Simulation summary

With r2SCAN, we obtain for TaLaBa2O6 [C2/m] a linear pressure coefficient of E_g of 11.7 meV/GPa, a calculated volumetric deformation potential of the energy gap of -1.53 eV, a calculated dE_g^dir/d ln V of -3.03 eV and a hydrostatic bulk modulus of 131 GPa.
Calculations on enargite-type copper selenophosphate with r2SCAN yield a linear pressure coefficient of E_g of 46.6 meV/GPa, a calculated volumetric deformation potential of the energy gap of -3.33 eV, a calculated dE_g^dir/d ln V of -3.33 eV and a hydrostatic bulk modulus of 71.5 GPa.
With r²SCAN+rVV10, we obtain for C7H11N3O2S [P-1] a linear pressure coefficient of E_g of -98.5 meV/GPa, a calculated volumetric deformation potential of the energy gap of 1.44 eV, a calculated dE_g^dir/d ln V of 1.29 eV and a hydrostatic bulk modulus of 14.6 GPa.
Calculations on Sr4SbI5 [C2/m] with r²SCAN+rVV10 yield a linear pressure coefficient of E_g of -126 meV/GPa, a calculated volumetric deformation potential of the energy gap of 2.18 eV, a calculated dE_g^dir/d ln V of 2.09 eV and a hydrostatic bulk modulus of 17.2 GPa.
With r²SCAN+rVV10, we obtain for C10H4Cl2N2S [P-1] a linear pressure coefficient of E_g of -153 meV/GPa, a calculated volumetric deformation potential of the energy gap of 1.83 eV, a calculated dE_g^dir/d ln V of 1.83 eV and a hydrostatic bulk modulus of 11.9 GPa.
Calculations on AuBO3 [P2_1/c] with r²SCAN+rVV10 yield a linear pressure coefficient of E_g of 9.2 meV/GPa, a calculated volumetric deformation potential of the energy gap of -0.45 eV, a calculated dE_g^dir/d ln V of -0.66 eV and a hydrostatic bulk modulus of 48.6 GPa.
With r²SCAN+rVV10, we obtain for C2H2K2N8O5 [Pnna] a linear pressure coefficient of E_g of -13.4 meV/GPa, a calculated volumetric deformation potential of the energy gap of 0.44 eV, a calculated dE_g^dir/d ln V of 0.44 eV and a hydrostatic bulk modulus of 32.7 GPa.
Calculations on C24H20Br2N2O4 [P-1] with r²SCAN+rVV10 yield a linear pressure coefficient of E_g of -114 meV/GPa, a calculated volumetric deformation potential of the energy gap of 1.27 eV, a calculated dE_g^dir/d ln V of 1.16 eV and a hydrostatic bulk modulus of 11.2 GPa.